Calculated properties

Task: estimate the HSE06 ΔSCF on r2SCAN+rVV10 geometries result for a surface O atom (bonded to Si, and to Sn of the adsorbate; 0.3 Å below the adsorbate-free surface's top heavy atom; one of 2 alike) beside the adsorbed product of the step O-H* + O-SnBr3* → (O)2SnBr2* + HBr (earlier: SnBr4 binds at O-H and loses Br as HBr) on amorphous SiO2 with 4.1 OH per nm² (coverage 0.69 per nm²) (remark: its lab check passed, but had no case like this; one small patch, and a learned potential made the glass; the surface is metastable, as it has a lower form; the product may have lower forms).
Answer: O 1s core ionization energy (relative to the vacuum level of the surface with no adsorbate, calibrated using one experimental peak) 537.66 eV and O 1s CLS relative to the substrate component -0.51 eV

Task: estimate the PBEsol ΔSCF on r2SCAN+rVV10 geometries result for an O atom (bonded to C, and to Hf of the surface) of intact adsorbed COS on hydroxylated monoclinic HfO₂ (1̄11) facet with 2.3 terminal OH and 2.3 μ-OH groups per nm² (adsorption density 0.76 nm⁻²) (remark: its lab check passed, but had no case like this; at best metastable, as a reacted form is lower).
Answer: O 1s core ionization energy (relative to the vacuum level of the surface with no adsorbate, calibrated using one experimental peak) 537.02 eV and O 1s CLS relative to the substrate component 1.67 eV